Simulation summary

With DFT-r2SCAN, we obtain for Ag5CaSc4 in P4/mmm a ratio of absorption cross-section to particle volume for a small sphere suspended in water at wavelengths of 400 to 700 nm of 31 μm²/μm³ and a ratio of absorption cross-section to particle volume for a small sphere suspended in water at wavelengths of 700 to 1350 nm of 9.1 μm²/μm³. Calculations on CrMn2V3 in P4/mmm with DFT-r2SCAN yield a magnetic moment of 0.14 Bohr magnetons per atom. With DFT-r2SCAN, we obtain for Fe3Ir2Rh in Cmmm a compression modulus of 243 GPa. With DFT-r2SCAN, we obtain for PdAu5Bi4 in I4 a size of the Bi NMR quadrupolar coupling C_Q of 138 MHz and a position of the highest-frequency peak in the bismuth NQR spectrum of 23.0 MHz. Calculations on K4O19S4V2 in P-1 with DFT-r2SCAN yield an average volume per atom of 15.2 Å^3/atom. With DFT-r2SCAN, we obtain for Li4O4Po in Cmcm a calculated E_g^dir (with SOC) of 2.19 eV. Calculations on C3BiH9 in P-1 with r²SCAN+rVV10 yield a G-modulus of 3.5 GPa, a Young's modulus of 9.3 GPa, a Poisson's coefficient ν of 0.31, a mass density of 3.13 g/cm³, a bulk modulus (K) of 8.2 GPa and an A^U of 3.6. With DFT-r2SCAN, we obtain for MgRuZn6 in C2/m a reflectivity (450 nm) of 62 %, a reflectivity (550 nm) of 56 %, a reflectivity (633 nm) of 55 % and a reflectivity (650 nm) of 55 %. Calculations on Sc3Te2Y in C2/m with r²SCAN+rVV10 yield an electric field gradient V_zz at Y of 4.32 ×10²¹ V/m² and an EFG asymmetry (Y) of 0.91. With r²SCAN+U, we obtain for B4Mn3O12Y in R3 an effective mass of electrons of 2.00 m_0. Calculations on KO5TeV in P21/c with DFT-r2SCAN yield a C46 of 6.3 GPa. Calculations on TlH5P2O8 in C2/c with DFT-HSE06 yield a calculated E_gap of 6.65 eV.